First-principles data

Formula, Symmetry, Functional, Remark, Magnetic moment [μB/atom]
cubic RbCo3Ru4O12, "Im-3, No. 204", DFT (r2SCAN), -, 0.00
trigonal MnCo2Ge2, "P-3m1, No. 164", DFT (r2SCAN), -, 0.00
monoclinic MgBe7S8, "C2, No. 5", DFT (r2SCAN), -, 0.00
ZnGaPO, P63mc, r2SCAN+rVV10, -, 0.00
Cu2Ge2Te3, P1, r2SCAN+rVV10, -, 0.00
orthorhombic MnRuCu3As, "Cmcm, No. 63", DFT (r2SCAN), -, 0.00
monoclinic Cr3Ta7O19, "Pm, No. 6", DFT (r2SCAN), -, 0.00
orthorhombic SrNbWO6, "Pmn21, No. 31", DFT (r2SCAN), -, 0.00
rhombohedral Bi2NiHfO6, "R-3m, No. 166", r2SCAN+U+rVV10, -, 0.00
rhombohedral HgSn8, "R-3m, No. 166", r2SCAN+rVV10, -, 0.00
monoclinic OsTcTe4, "P21/c, No. 14", DFT (r2SCAN), -, 0.17
monoclinic ScW2N5, "Cm, No. 8", DFT (r2SCAN), -, 0.00
Y2Sc3Ni3, Pccn, DFT (r2SCAN), the magnetic order is undecided, 0.06
tetragonal K4MnGa3O8(OH)4, "P-4, No. 81", DFT (r2SCAN), -, 0.00
cubic ordered GaAs0.25P0.75, "P-43m, No. 215", hybrid DFT (HSE06), -, 0.00
cubic ZnCr2Te4, "Fd-3m, No. 227", DFT (r2SCAN), -, 0.86
monoclinic Pb2ScRuO6, "C2/m, No. 12", DFT (r2SCAN), -, 0.00
hexagonal Mn2TeCl2, "P63/mmc, No. 194", r2SCAN+rVV10, -, 0.00
monoclinic HfGe2N4, "C2/m, No. 12", DFT (r2SCAN), -, 0.00
hexagonal Hf4Mo3Mn5, "P-6m2, No. 187", DFT (r2SCAN), -, 0.00
orthorhombic ordered NiTe0.5S0.5, "Pmmn, No. 59", r2SCAN+rVV10, -, 0.00
hexagonal Bi2Ni2S5, "P63/mmc, No. 194", r2SCAN+rVV10, -, 0.00
trigonal Ru3Au5, "P3m1, No. 156", DFT (r2SCAN), -, 0.00
CdFe4V2O12, Cmce, r2SCAN+U, -, 0.00
orthorhombic PdRu2O4, "Pmn21, No. 31", DFT (r2SCAN), -, 0.00
triclinic Cs2Cu3AuF11, "P1, No. 1", r2SCAN+U, -, 0.06
orthorhombic KCuNiF6, "Pnma, No. 62", r2SCAN+U, -, 0.00
monoclinic BaGdO, "P21/c, No. 14", DFT (r2SCAN), -, 0.00
monoclinic Cs2LiCu2Fe2TaSe8, "P2, No. 3", DFT (r2SCAN), -, 0.00
Y2GeTe4, P4/mmm, r2SCAN+rVV10, -, 0.00
triclinic Cu3SF, "P1, No. 1", r2SCAN+rVV10, -, 0.01
triclinic BaMo2O6, "P-1, No. 2", DFT (r2SCAN), -, 0.00